polar orthorhombic (Pca21) ZrO2 with Si on 6.25% of the cation sites (clamped to the polar phase's (111) plane at 0% biaxial strain, in its own lowest orientation, one quasi-random Zr30Si2O64 cell) was studied in r2SCAN+rVV10, where its mean Bader charge of Si equals 3.30 e, its mean Bader charge of Zr equals 2.69 e and its mean Bader charge of O equals -1.36 e.

the ferroelectric orthorhombic phase of HfO₂ with 6.25% Si on cation sites, the dopants filling neighbouring cation layers perpendicular to [010] one after another (Hf₃₀Si₂O₆₄ cell at its equilibrium lattice parameters) was studied in r2SCAN+rVV10, where its mean Bader charge of Si equals 3.29 e, its mean Bader charge of Hf equals 2.73 e and its mean Bader charge of O equals -1.38 e.